Task: estimate the DFT (PBEsol) result for Hf$_{0.5}$Zr$_{0.5}$O$_{2}$ in space group Pca2₁ (No. 29) (Hf$_{16}$Zr$_{16}$O$_{64}$ SQS (one configuration), (101) film strained biaxially by -3%, collective polarization reversal, anions crossing the cation planes, Pbcm-mediated) (remark: not checked against measurements).
Answer: ΔE$_{sw}$ (switching barrier) 115.9 meV per formula unit and spontaneous polarisation along c, taken as half the switched charge 64.8 μC cm⁻²

Q: What does r2SCAN+rVV10 give for polar orthorhombic (Pca21) Hf0.5Zr0.5O2 with Sc on 12.5% of the cation sites and compensating vacancies on 3.12% of the O sites ((001) film at +2% biaxial strain, one quasi-random Hf14Zr14Sc4O62 cell, uniform polarization reversal with oxygen crossing the cation planes, through Pbcm) (remark: not checked against measurements)?
A: The ΔE$_{sw}$ (switching barrier) is 179.6 meV per formula unit, the E$_{reversed}$ − E$_{initial}$ (dopants fixed in place) is 12.4 meV per formula unit and the spontaneous polarisation along c, taken as half the switched charge is 75.0 μC cm⁻².

Q: What does r2SCAN+rVV10 give for vacancy-compensated Tb-doped Pca2₁ HfO$_{2}$, Tb on 6.25% of cation sites and vacancies on 1.56% of O sites (at zero stress, one Hf$_{30}$Tb$_{2}$O$_{63}$ SQS realization, spatially uniform switching, roles of polar and spacer layers exchanged) (remark: not checked against measurements; another path to the same state is lower)?
A: The ΔE$_{sw}$ (switching barrier) is 94.6 meV per formula unit.

Task: estimate the HSE06 on r2SCAN+rVV10 geometries result for wurtzite AlN with Zn on 16.7% of the cation sites and Zr on 16.7% of the cation sites ((0001) film at +1% biaxial strain, one quasi-random Al32Zn8Zr8N48 cell, lowest unconstrained path found for polarization reversal in 48 formula units) (remark: not checked against measurements).
Answer: ΔE$_{sw}$ (switching barrier) 65.7 meV per formula unit

Task: estimate the HSE06 on r2SCAN+rVV10 geometries result for wurtzite AlN with 2.08% Li and 4.17% Ti on the cation sublattice (stress-free, one Al$_{45}$Ti$_{2}$LiN$_{48}$ SQS, most favourable unconstrained ferroelectric reversal path identified in a cell of 48 f.u.) (remark: not checked against measurements).
Answer: ΔE$_{sw}$ (switching barrier) 80.3 meV per formula unit

Q: What does DFT (PBEsol) give for Sc,V-codoped polar orthorhombic HfO$_{2}$ (Pca2₁) with 6.25% Sc and 6.25% V on the cation sites (0 GPa, one Hf$_{28}$Sc$_{2}$V$_{2}$O$_{64}$ quasirandom supercell, spatially uniform +P to −P switching, cross-plane oxygen motion through Pbcm) (remark: not checked against measurements)?
A: The ΔE$_{sw}$ (switching barrier) is 133.6 meV per formula unit, the E$_{reversed}$ − E$_{initial}$ (dopants fixed in place) is 2.6 meV per formula unit and the spontaneous polarisation along c, taken as half the switched charge is 77.4 μC cm⁻².

Task: estimate the DFT (r2SCAN) result for wurtzite AlN with 8.33% B and 8.33% La on the cation sublattice (stress-free, single Al$_{40}$B$_{4}$La$_{4}$N$_{48}$ special quasirandom structure, collective polarization reversal through the hexagonal-BN-like intermediate) (remark: not checked against measurements).
Answer: ΔE$_{sw}$ (switching barrier) 305.4 meV per formula unit, E$_{reversed}$ − E$_{initial}$ (dopants fixed in place) -2.9 meV per formula unit and spontaneous polarisation along c, taken as half the switched charge 128.5 μC cm⁻²

Q: What does DFT (PBEsol) give for Si,Ti-codoped polar orthorhombic ZrO$_{2}$ (Pca2₁) with 3.12% Si and 3.12% Ti on the cation sites (stress-free, one Zr$_{30}$SiTiO$_{64}$ SQS, most favourable unconstrained ferroelectric reversal path identified in a cell of 32 f.u.) (remark: not checked against measurements; the polar phase is strongly distorted)?
A: The ΔE$_{sw}$ (switching barrier) is 1.4 meV per formula unit.

Q: What does DFT (LDA) give for wurtzite GaN with 25% Mg and 8.33% W on the cation sublattice (stress-free, single Ga$_{32}$Mg$_{12}$W$_{4}$N$_{48}$ special quasirandom structure, collective polarization reversal through the hexagonal-BN-like intermediate) (remark: not checked against measurements)?
A: The ΔE$_{sw}$ (switching barrier) is 241.5 meV per formula unit and the E$_{reversed}$ − E$_{initial}$ (dopants fixed in place) is 18.0 meV per formula unit.

Task: estimate the DFT (r2SCAN) result for cation-substituted wurtzite AlN with 25 Mg and 25 Zr atoms per 100 cation sites and the dopants filling whole columns normal to the basal plane (mechanically free, Al$_{24}$Mg$_{12}$Zr$_{12}$N$_{48}$ cell, homogeneous polarity inversion along the layered hexagonal pathway) (remark: not checked against measurements).
Answer: ΔE$_{sw}$ (switching barrier) 74.0 meV per formula unit, E$_{reversed}$ − E$_{initial}$ (dopants fixed in place) -1.7 meV per formula unit and spontaneous polarisation along c, taken as half the switched charge 93.7 μC cm⁻²

Q: What does HSE06 on r2SCAN+rVV10 geometries give for S-for-anion substituted Pca21 ZrO$_{2}$, 3.12% of the anion sites (polarization flipped uniformly in a stress-free Zr$_{32}$O$_{62}$S$_{2}$ cell, Pbcm route with oxygen moving to the other side of the cation planes) (remark: not checked against measurements)?
A: The ΔE$_{sw}$ (switching barrier) is 112.2 meV per formula unit.

Task: estimate the DFT (r2SCAN) result for wurtzite AlN with 8.33% Zn and 8.33% Ti on the cation sublattice (ε = -2% (biaxial), (0001) film, Al$_{40}$Zn$_{4}$Ti$_{4}$N$_{48}$ SQS supercell, collective wurtzite-to-wurtzite inversion via the layered-hexagonal geometry) (remark: not checked against measurements).
Answer: ΔE$_{sw}$ (switching barrier) 513.4 meV per formula unit, E$_{reversed}$ − E$_{initial}$ (dopants fixed in place) 4.3 meV per formula unit and spontaneous polarisation along c, taken as half the switched charge 140.4 μC cm⁻²